compound & symmetry & case & theory & remark & result \\
\hline
tetragonal Rh$_{14}$CuAl & P4/mmm, No. 123 & neutral vacant Rh site (site 3 of 5), 32-atom supercell & r2SCAN & - & average DOS within approximately ±0.4 eV of the Fermi level 1.259 states/eV per atom \\
rhombohedral In$_3$Ga$_3$WO$_{12}$ & R3, No. 146 & - & HSE06 & - & a-axis length 9.325 Å; lattice constant c 8.538 Å \\
trigonal Ba$_3$LaFe$_2$O$_9$ & P$\bar{3}$m1, No. 164 & neutral vacant Ba site (12-fold site), 30-site supercell, all Δμ = 0 relative to the elemental phases & HSE06 & doubtful: it includes the strain energy of another functional's geometry & E$_f$ 9.25 eV \\
rhombohedral PdNi$_3$GeSi$_3$ & R3, No. 146 & Li on the Pd site, 1 out of 4 & r2SCAN & - & average DOS within approximately ±0.4 eV of the Fermi level 0.383 states/eV per atom \\
cubic AgCu$_4$Bi & F$\bar{4}$3m, No. 216 & - & MS-B86bl & doubtful & average DOS within approximately ±0.4 eV of the Fermi level 0.237 states/eV per atom \\
tetragonal K$_2$HgSnSe$_4$ & I$\bar{4}$2m, No. 121 & - & LAK & doubtful: it includes the strain energy of another functional's geometry & formation energy per atom -0.80 eV atom⁻¹ \\
NbCrN & P4/nmm & neutral Nb vacancy, 24-atom cell & r2SCAN & - & average nearest-neighbor outward relaxation at the defect site 0.049 Å; maximum atomic displacement in the host lattice 0.080 Å \\
cubic Fe$_2$AlGe & Fm$\bar{3}$m, No. 225 & Sb on the Ge site, 1 out of 8 & r2SCAN+rVV10 & - & average DOS within approximately ±0.4 eV of the Fermi level 0.743 states/eV per atom; near-E$_F$ spin polarization -12.13 %; largest local spin magnetic moment μ$_{spin}$ 0.119 Bohr magnetons \\
orthorhombic MoPt$_2$(001) surface & Immm, No. 71 & 4.1-Å-thick slab & r2SCAN & - & average DOS within approximately ±0.2 eV of the Fermi level 1.722 states/eV per atom \\
Ca4Zn2Al & R-3m & (10-11) surface, 8.7 Å film & rMS-RPBEl & - & average DOS within approximately ±0.2 eV of the Fermi level 0.749 states/eV per atom \\
orthorhombic CoRu$_2$PtNi$_3$ & Imm2, No. 44 & - & PET-OMat-S (machine-learned potential) & - & G$_{Hill}$ 104.1 GPa; aggregate Young's modulus Y (VRH) 269.4 GPa; highest phonon frequency at q = 0 for the cell used in the calculation 256.5 cm-1; ΔH$_{mix}$ relative to CoPt$_3$Ni$_3$ (Imm2) and CoRu$_3$Ni$_3$ (Imm2) 24.22 meV per atom; Voigt-Reuss-Hill Poisson ratio ν$_{VRH}$ 0.294; longitudinal acoustic velocity (polycrystalline average) 5.436 km/s \\
tetragonal HgZnSTe & P$\bar{4}$m2, No. 115 & - & WC & doubtful: it includes the strain energy of another functional's geometry & formation energy per atom -0.34 eV atom⁻¹ \\
Zr5Ru & P4/mmm & (110) surface, 4.6 Å film & r2SCAN & - & average DOS within approximately ±0.2 eV of the Fermi level 1.165 states/eV per atom \\
tetragonal Ru$_5$Pt$_4$ & I4/mmm, No. 139 & - & PET-OMAD-S (machine-learned potential) & - & B$_0$ 295 GPa \\
W2MoVS8 & Imm2 & - & GFN1-xTB (tight binding) & doubtful: it relaxed to a cell whose proportions differ from the given one's by over 8% & average DOS within approximately ±0.4 eV of the Fermi level 0.476 states/eV per atom \\
hexagonal ZnTe & P6$_4$22, No. 181 & Ni on the Zn site, 1 out of 12 & r2SCAN+rVV10 & - & energy of substitution 1.35 eV \\